Simulation summary

Compound	Case	Functional	Remark	Thermochemical threshold Eth(0 K) [eV]
appearance of H⁺ from gaseous MoH2Cl2 under electron impact (co-products: MoHCl2 + 2 e⁻)	-	CCSD(T)//ωB97X-D3(BJ)	not checked against measurements	16.09
gas-phase dissociative ionization e⁻ + TaF4(NHMe) → TaF3(NHMe)⁺ + F + 2 e⁻	-	PBE0-D3(BJ)//ωB97X-D3(BJ)	not checked against measurements	12.59
gas-phase dissociative electron attachment e⁻ + PH2Ph → PH2⁻ + Ph	-	PBE0-D3(BJ)//ωB97X-D3(BJ)	not checked against measurements	2.27
the gas-phase dissociative electron attachment e⁻ + SO → S + O⁻	-	PBE0-D3(BJ)//ωB97X-D3(BJ)	not checked against measurements	4.04
the gas-phase dissociative electron attachment e⁻ + GeHMe3 → GeHMe2 + CH3⁻	-	CCSD(T)//ωB97X-D3(BJ)	not checked against measurements	3.38
formation of [SiH3]⁻ and rearranged [SiH3N]⁺ from NSi2H6(g) by an electron-impact ion-pair process	parent molecule: disilylaminyl radical	PBE0-D3(BJ)//ωB97X-D3(BJ)	not checked against measurements	9.65
gas-phase dissociative ionization e⁻ + CuCl(CNMe) → Cu(CNMe) + Cl⁺ + 2 e⁻	CNMe: methyl isocyanide	CCSD(T)//ωB97X-D3(BJ)	not checked against measurements	18.24
gas-phase DI channel e⁻ + SbH2F → 2e⁻ + SbH2⁺ + F	-	PBE0-D3(BJ)//ωB97X-D3(BJ)	not checked against measurements	12.92
the gas-phase dissociative electron attachment e⁻ + SnMe3(NHMe) → SnMe2(NHMe) + CH3⁻	-	B2GP-PLYP-D3(BJ)//ωB97X-D3(BJ)	not checked against measurements	2.82
gas-phase ion-pair formation e⁻ + Zr(OEt)3 → Zr(OEt)2⁺ + OEt⁻ + e⁻	-	PBE0-D3(BJ)//ωB97X-D3(BJ)	not checked against measurements	9.12
Cl⁻ + CI⁺ ion-pair channel of gas-phase CClI under electron impact	-	ωB97M-V//ωB97X-D3(BJ)	not checked against measurements	8.43
gas-phase dissociative electron attachment e⁻ + Si(OH)(OtBu)3 → Si(OtBu)3 + OH⁻	-	PBE0-D3(BJ)//ωB97X-D3(BJ)	not checked against measurements	4.07
the gas-phase dissociative electron attachment e⁻ + TaF5(NH3) → TaF4(NH3)⁻ (as loosely held pieces) + F	-	ωB97M-V//ωB97X-D3(BJ)	not checked against measurements	5.11
gas-phase dissociative ionization e⁻ + SiMe2(NHMe) → SiMe(NHMe) + CH3⁺ + 2 e⁻	-	CCSD(T)//ωB97X-D3(BJ)	not checked against measurements	11.77
gas-phase dissociative electron attachment e⁻ + Si(iBu)F2 → SiF2⁻ + iBu	-	PBE0-D3(BJ)//ωB97X-D3(BJ)	not checked against measurements	1.34
gas-phase DEA reaction PbOF + e⁻ → PbF⁻ + O	-	r²SCAN-D4//ωB97X-D3(BJ)	not checked against measurements	1.82
gas-phase dissociative ionization e⁻ + ZnCl(iPr-amd) → Zn(iPr-amd)⁺ + Cl + 2 e⁻	iPr-amd: N,N'-diisopropylacetamidinato	PBE0-D3(BJ)//ωB97X-D3(BJ)	not checked against measurements	11.02
electron-induced ion-pair dissociation of gaseous Rh(CO)(NH3) into NH3⁺ and Rh(CO)⁻	-	r²SCAN-D4//ωB97X-D3(BJ)	not checked against measurements	9.95
gas-phase ion-pair formation e⁻ + Y(MeCp)3 → Y(MeCp)2⁺ + MeCp⁻ + e⁻	-	ωB97M-V//ωB97X-D3(BJ)	not checked against measurements	7.05
gas-phase dissociative electron attachment e⁻ + GaMe(O2CH) → Ga(O2CH) + CH3⁻	-	r²SCAN-D4//ωB97X-D3(BJ)	not checked against measurements	1.22
dissociative electron attachment to gas-phase BCl2(NCO) yielding Cl⁻ and BCl(NCO)	-	PBE0-D3(BJ)//ωB97X-D3(BJ)	not checked against measurements	1.48
gas-phase ion-pair formation e⁻ + OiPr → Me2CO⁺ + H⁻ + e⁻	parent molecule: isopropoxyl radical	B2GP-PLYP-D3(BJ)//ωB97X-D3(BJ)	not checked against measurements	9.50
gas-phase dissociative electron attachment e⁻ + Si(OH)2(OEt)2 → Si(OH)(OEt)2 + OH⁻	-	B2GP-PLYP-D3(BJ)//ωB97X-D3(BJ)	not checked against measurements	4.10
O⁻ + Mo(O)H2⁺ ion-pair channel of gas-phase MoO2H2 under electron impact	-	PBE0-D3(BJ)//ωB97X-D3(BJ)	not checked against measurements	13.26
the gas-phase dissociative electron attachment e⁻ + HOBr → OH⁻ + Br	-	B2GP-PLYP-D3(BJ)//ωB97X-D3(BJ)	not checked against measurements	0.24
dissociative electron attachment to gas-phase InCl(NH3) yielding Cl⁻ and In(NH3)	-	B2GP-PLYP-D3(BJ)//ωB97X-D3(BJ)	not checked against measurements	1.05
the gas-phase dissociative ionization e⁻ + MoO2Cl(OMe) → MoO2Cl + OCH3⁺ (rearranged) + 2 e⁻	-	PBE0-D3(BJ)//ωB97X-D3(BJ)	not checked against measurements	11.42
gas-phase dissociative electron attachment e⁻ + Ti(NMe2)2(OH) → Ti(NMe2)2⁻ + OH	-	r²SCAN-D4//ωB97X-D3(BJ)	not checked against measurements	4.99
the gas-phase dissociative ionization e⁻ + GaCl2(PH3) → GaCl(PH3)⁺ + Cl + 2 e⁻	-	r²SCAN-D4//ωB97X-D3(BJ)	not checked against measurements	10.70
gas-phase dissociative electron attachment e⁻ + GeHEt2 → GeEt2⁻ + H	-	PBE0-D3(BJ)//ωB97X-D3(BJ)	not checked against measurements	1.66
gas-phase BH2⁺ production via e⁻ + BH2(NH2) → BH2⁺ + NH2 + 2e⁻	-	CCSD(T)//ωB97X-D3(BJ)	not checked against measurements	14.22
appearance of Cl⁺ from gaseous TaCl2Br2 under electron impact (co-products: TaClBr2 + 2 e⁻)	-	PBE0-D3(BJ)//ωB97X-D3(BJ)	not checked against measurements; a ground state's spin is unsure	17.44